V2CoGa (P4/mmm, no. 123), neutral gallium vacancy defect (Va_Ga), 32-atom simulation cell by SOGGA11 => DOS within ~0.4 eV of EF 1.265 states/eV per atom
SrPtPd2As (C2/m, no. 12), barium on the strontium site (BaSr), 1 out of 6 by r2SCAN+SOC => DOS within ~0.4 eV of EF 0.450 states/eV per atom
MgLa2N2 (I4/mmm), Mn substituting for Mg, 1 in 5 by HISS => DOS within ~0.4 eV of EF 0.244 states/eV per atom, spin polarisation near the Fermi level 6.40 %, net spin magnetization integrated over the cell 3.953 μ_B, largest on-site spin moment 3.849 μ_B
titanium monosilicide (Cmmm, no. 65), neutral silicon vacancy defect (VSi), 32-atom simulation cell by DFT (r2SCAN) => DOS within ~0.4 eV of EF 0.606 states/eV per atom